Simulation summary

Nb5Ag2 in I4/mmm, +2.4% biaxial strain in the (110) plane by PET-OMat-S (machine-learned potential) → average volume per atom 18.6 Å³/atom
V2Re2C3 in C2/m by mBEEF → density of states N(E) averaged over approximately E_F ± 0.2 eV 0.465 states/eV per atom